First-principles data

* KLaFe₂O₆ (P4/mmm, tetragonal), neutral K-on-La antisite defect, periodic cell with 40 atoms: PBEsol (remark: doubtful) total spin moment per cell 25.81 μ_B
* BaGaTaO₅ (C2/c, monoclinic), P-for-O substitution (site 1 of 3), 1 out of 20: r2SCAN+D3(BJ)-ATM total spin moment per cell 1 μ_B, maximum local spin moment 0.523 μ_B
* IrCuAl₆ (P4/mmm, tetragonal), Mn-for-Cu substitution, 1 out of 4: HSE12 (remark: doubtful) total spin moment per cell 3.804 μ_B
* beta-Ge₃N₄ (P6₃/m, hexagonal), Zn-for-Ge substitution, 1 out of 18: vdW-DF-cx (remark: doubtful: the moment doesn't fit the electron count, so bands are partly filled on this k-mesh) total spin moment per cell 1.654 μ_B, maximum local spin moment 0.526 μ_B
* ilmenite-type MgSiO₃, Re-for-Si substitution, 1 out of 8: HLE16 total spin moment per cell 2.999 μ_B, maximum local spin moment 2.462 μ_B
* Mg₄AlNbO₈ (F4̄3m, cubic), neutral Al vacancy, periodic cell with 56 atoms: WC total spin moment per cell 3 μ_B, maximum local spin moment 0.607 μ_B
* ScMnAsO (P4/nmm, tetragonal), neutral native Sc interstitial, periodic cell with 32 atoms: LDA (remark: doubtful) total spin moment per cell 13.71 μ_B
* orthorhombic CaZrO₃, K-for-Zr substitution, 1 out of 8: r2SCAN+D3(BJ)-ATM total spin moment per cell 3 μ_B, maximum local spin moment 0.674 μ_B
* In4Al3As6Sb (Cm), neutral As vacancy (site 3 of 6), 42-atom cell: PBEsol (remark: doubtful) total spin moment per cell 0.500 μ_B, maximum local spin moment 0.048 μ_B
* In6AlAs2Sb5 (Cm), neutral In-on-Sb antisite (site 1 of 5), 42-atom cell: PBEsol (remark: doubtful: it relaxed to a cell whose proportions differ from the given one's by over 8%) total spin moment per cell 0.244 μ_B, maximum local spin moment 0.032 μ_B
* Sc₇NiI₁₂ (R3̄, rhombohedral), neutral I vacancy (site 1 of 2), periodic cell with 40 atoms: r2SCAN (remark: doubtful) total spin moment per cell 3 μ_B
* YHfCo₄ (F4̄3m, cubic), Lu-for-Y substitution, 1 out of 4: r2SCAN (remark: doubtful: two programs disagree under PBEsol) total spin moment per cell 15.26 μ_B
* BeCdGeO4 (I-4), In substituting for Ge, 1 in 5: r2SCAN total spin moment per cell 1 μ_B, maximum local spin moment 0.159 μ_B
* TiGeO₄ (Pmmm, orthorhombic), Cl-for-O substitution (next to 1 Ge and 2 Ti), 1 out of 24: r2SCAN total spin moment per cell 1 μ_B, maximum local spin moment 0.399 μ_B
* HfTi₂GeO₈ (Pm, monoclinic), neutral H in an interstitial position, periodic cell with 24 atoms: PBEsol (remark: doubtful) total spin moment per cell 0.996 μ_B, maximum local spin moment 0.274 μ_B
* MnNiS4, P substituting for S (next to 1 Mn and 2 Ni) in a sheet, 1 in 24: HISS total spin moment per cell 19 μ_B, maximum local spin moment 3.536 μ_B